DFT results

Task: estimate the transition-state theory on HSE06-D3(BJ)//r2SCAN+rVV10 with a ωB97M-V cluster correction result for the reaction O-H* + SnBr4 → O-SnBr3* + HBr (first ligand exchange) on α-cristobalite SiO2(101) with a single-silanol density of 4.9 nm⁻² (simulation cell of area 1.63 nm²) (remark: r2SCAN+rVV10 missed its lab check on barriers; the products lie above the transition state).
Answer: log10 of the rate constant of crossing the barrier in s⁻¹ (from the adsorbed state, 300 °C) 3.7 and log10 of the rate constant of crossing the barrier in s⁻¹ (from the adsorbed state, 400 °C) 4.9

Task: estimate the transition-state theory on r2SCAN+rVV10 result for the etch step *OH + *OH → *O + H2O(g) (H2O forming from OH and a neighbouring OH; once the site has reacted with 2 HBr) on clean monoclinic WO3(001) surface (cell area 1.08 nm²) (remark: not checked against measurements; the initial surface may have a lower form).
Answer: log10 of the rate constant of crossing the barrier in s⁻¹ (25 °C) -1.0, log10 of the rate constant of crossing the barrier in s⁻¹ (250 °C) 5.1 and log10 of the rate constant of crossing the barrier in s⁻¹ (600 °C) 8.4

Q: What does transition-state theory on HSE06-D3(BJ)//r2SCAN+rVV10 give for the reaction SiH2Cl* → SiHCl* + H* (decomposition of an adsorbed fragment; the group's H moves to a surface Si atom that is three or more bonds from its site, and its Si atom bonds to a surface Si atom that is two bonds from its site) at the two atoms of one dimer (Si-SiH2Cl and Si-Cl) on otherwise clean Si(001)-2x1 strained in plane by +3.0% (surface supercell of 2.51 nm²) (remark: r2SCAN+rVV10 missed its lab check on barriers; a bare dimer is flat rather than buckled in some state; a lower path may exist; on this stretched face a flat dimer may be lower; the reference surface relaxed to a lower form)?
A: The log10 of the rate constant of crossing the barrier in s⁻¹ (400 °C) is 1.8, the log10 of the rate constant of crossing the barrier in s⁻¹ (600 °C) is 4.4, the log10 of the rate constant of crossing the barrier in s⁻¹ (800 °C) is 6.0 and the log10 of the rate constant of crossing the barrier in s⁻¹ (1000 °C) is 7.2.

Q: What does transition-state theory on rev-vdW-DF2//r2SCAN+rVV10 give for the reaction B(C2H5)3(g) + NH2* → NH(B(C2H5)2)* + C2H6(g) (exchange with a surface group; the two bonds swap partners) at a surface In atom on InN(0001) surface with spectator H adatoms away from the reaction site (H on 3 of every 4 surface atoms, including a neighbouring In, 1.30 nm² slab cell) (remark: not checked against measurements; the surface rearranged as it relaxed)?
A: The log10 of the rate constant of crossing the barrier in s⁻¹ (from an intermediate, 400 °C) is 4.1, the log10 of the rate constant of crossing the barrier in s⁻¹ (from an intermediate, 550 °C) is 5.7 and the log10 of the rate constant of crossing the barrier in s⁻¹ (from an intermediate, 700 °C) is 6.8.